DFT results

1. a P vacancy near the interface of HfO2 on In-terminated InP(001), 2.0 Å into the InP from interface 2, the lower cation-terminated (001) face of InP against HfO2, at a site bonded to 4 In: DFT-HSE06 (remark: one site in one model; one charge is only metastable; the defect moves or rebonds away from this site; not converged with the cell's size; this method missed its lab check) E_t − E_v (-2/-3), InP 1.57 eV, CTL (-2/-3) depth below the InP CBM -0.25 eV, thermodynamic charge-state transition energy (-2/-3) measured from the valence band top of amorphous HfO2 3.11 eV, trap depth below the conduction band of amorphous HfO2, -2/-3 transition 2.45 eV
2. an In vacancy near the interface of Al2O3 on In-terminated InP(001), 3.5 Å into the InP from interface 1, the upper cation-terminated (001) face of InP against Al2O3, at a site bonded to 4 P: DFT-HSE06 (remark: one site in one model; one charge is only metastable; includes a wider rearrangement of the stack; this method missed its lab check) E_t − E_v (-1/-2), InP 1.80 eV, CTL (-1/-2) depth below the InP CBM -0.48 eV, thermodynamic charge-state transition energy (-1/-2) measured from the valence band top of amorphous Al2O3 3.55 eV, trap depth below the conduction band of amorphous Al2O3, -1/-2 transition 1.89 eV